DFT results

AuC<sub>2</sub>SbTi<sub>4</sub> (space group P-6m2, no. 187) / PET-OMat-S (machine-learned potential) / Hill shear modulus 63.83 GPa / Young's modulus E in the Hill approximation 166.3 GPa / single-crystal elastic constant C11 228.3 GPa / single-crystal elastic constant C12 94.89 GPa / single-crystal elastic constant C13 95.64 GPa / single-crystal elastic constant C33 233.5 GPa